First-principles data

According to r2SCAN (on a learned potential's structures, which DFT didn't relax again where its forces were small, with any size correction from that potential's own relaxations), Al2GeO5 (Pnnm) (ion: Ag, by: interstitial, directions: 1) has a migration barrier for interstitial Ag along the easiest path of 3.01 eV. According to r2SCAN+rVV10 (on a learned potential's structures, which DFT didn't relax again where its forces were small, with any size correction from that potential's own relaxations), ordered Mg0.25Cd0.75Te (Amm2) (ion: Ag, by: interstitial, directions: 1) has a migration barrier for interstitial Ag along the easiest path of 0.17 eV.